DFT results

Formula & Symmetry & Method & Formation energy from the elements [eV atom⁻¹] \\
\hline
Au$_7$Ca$_2$Ga$_2$ & C2/m & r²SCAN & -0.5 \\
BiEu$_3$Hf$_4$O$_{14}$ & R-3m & r²SCAN & -3.3 \\
SrAlRuO6 & P312 & r²SCAN & -2.0 \\
ZrFePt2 & P4/mmm & r²SCAN & -0.8 \\
AgAuSe$_4$ & P2/c & r²SCAN & -0.1 \\
Ca$_2$GaGe$_4$Pt$_3$ & P-4m2 & r²SCAN & -0.7 \\
CsF$_6$LaTl$_2$ & R3 & r²SCAN & -3.1 \\
Co$_6$Si$_6$Y & P6/mmm & r²SCAN & -0.4 \\
CeO$_6$PtRa$_2$ & Fm-3m & r²SCAN & -2.6 \\
Rb4NpO5 & I4 & r²SCAN+U & -2.3 \\
CaSnZn & Pnma & r²SCAN & -0.6 \\
CaMg2Ni9 & R-3m & r²SCAN & -0.1 \\
Br$_2$Gd$_2$Pt & R-3m & r²SCAN+rVV10 & -1.7 \\
Ca$_2$Mn$_2$Zn$_{15}$ & R-3m & r²SCAN & -0.2 \\
Ca$_2$NiO$_6$Pt & P2$_1$/c & r²SCAN+U & -1.8 \\
Ba2AmOsO6 & Fm-3m & r²SCAN & -2.6 \\